First-principles data

At the HSE06-D3(BJ)//r²SCAN+rVV10 with a CCSD(T) cluster correction level, the etch step (*Si)2(*SiF)Si• + CCl4(g) → (*Si)2(*SiF)SiCl + CCl3(g) (the dangling bond taking Cl from CCl4) on (2×1)-reconstructed Si(100) carrying one F on every dimer atom (1.18 nm² cell) (remark: not checked against measurements) shows a ΔE_ads before reaction (negative if bound) of -0.41 eV, an energy change of reaction, separated reactants to products after desorption of -1.21 eV, a reaction energy before product desorption, relative to the separated reactants of -1.45 eV and a ΔE_des of the gaseous product of 0.24 eV.